Simulation summary

the gas-phase reaction ZrEt4 → ZrHEt3 + C2H4 was studied in transition-state theory on ωB97M-V (remark: not checked against measurements; the saddle lies below the separated products), where its log10 k∞ (s⁻¹) at 200 °C equals -0.1, its log10 k∞ (s⁻¹) at 300 °C equals 1.9 and its log10 k∞ (s⁻¹) at 400 °C equals 3.4.
the gas-phase reaction Ti(NEtMe)(OMe)3 → Ti(NHMe)(OMe)3 + C2H4 was studied in transition-state theory on ωB97M(2)//PBE0-D3(BJ) (remark: not checked against measurements), where its log10 k∞ (s⁻¹) at 200 °C equals -17.7, its log10 k∞ (s⁻¹) at 300 °C equals -12.3 and its log10 k∞ (s⁻¹) at 400 °C equals -8.4.